At the r2SCAN+rVV10 level, the MoSe2(0001) (P63/mmc)/LuTaO4(010) (P2/c) interface shows a separation work of 0.29 J m-2, a smallest cross-interface atomic separation of 3.11 Å and an interface dipole (ID) of 0.04 eV. According to r2SCAN+rVV10, the PaN(100) (Fm-3m)/HfSi2(010) (Cmcm) interface has a separation work of 4.78 J m-2, a smallest cross-interface atomic separation of 2.23 Å and a work function difference (PaN minus HfSi2) of -1.20 eV. At the r2SCAN+rVV10 level, the Sr(0001) (P63/mmc)/BAs(110) (F-43m) interface (remark: this method failed a lab check: work of separation) shows a separation work of 1.64 J m-2. At the r2SCAN+rVV10 level, the Pt3Si(110) (C2/m)/La2SiO5(010) (P21/c) interface (remark: this method failed a lab check: work of separation) shows a separation work of 1.30 J m-2. At the r2SCAN+rVV10 level, the MgF2(100) (P42/mnm)/Ca4P2O(001) (I4/mmm) interface shows a separation work of 0.92 J m-2, a smallest cross-interface atomic separation of 2.15 Å and an interface dipole (ID) of 1.55 eV. According to r2SCAN+rVV10, P63/mmc Ti2AlN(0001) on Fm-3m Ba2MgWO6(111) (remark: this method failed a lab check: work of separation) has a separation work of 1.54 J m-2. At the r2SCAN+rVV10 level, the Si2N2O(010) (Cmc21)/CaBr2(110) (Pnnm) interface shows a separation work of 0.84 J m-2, a smallest cross-interface atomic separation of 2.28 Å and an interface dipole (ID) of -0.99 eV. According to r2SCAN+rVV10, the Cu(111) (Fm-3m)/Ag3AsS3(11-20) (R3c) interface (remark: this method failed a lab check: work of separation) has a separation work of 1.47 J m-2. At the r2SCAN+rVV10 level, the ZrAl3(001) (I4/mmm)/AlGaAs2(001) (P-4m2) [zincblende (100)] interface (remark: this method failed a lab check: work of separation) shows a separation work of 1.92 J m-2. At the r2SCAN+rVV10 level, the InGaAs2(100) (P-4m2) [zincblende (110)]/ZnTe(110) (F-43m) interface shows a separation work of 1.16 J m-2, a min. cross-interface atomic distance of 2.42 Å and an interfacial dipole step Δ_dip of 0.09 eV. At the r2SCAN+rVV10 level, the CoSi(110) (FeSi type)/Cu(111) interface shows an ideal work of separation (W_sep) of 3.05 J m-2, a Wad (capped at 2γ_metal) of 3.05 J m-2, an equilibrium contact angle of 50 ° and an interfacial separation of 1.60 Å. At the r2SCAN+rVV10 level, the SrHfO3(001) (orthorhombic perovskite type)/Pt(001) interface (remark: this method failed a lab check: a work of adhesion's change between two substrates) shows an ideal work of separation (W_sep) of 1.68 J m-2, a Wad (capped at 2γ_metal) of 1.68 J m-2 and an equilibrium contact angle of 109 °.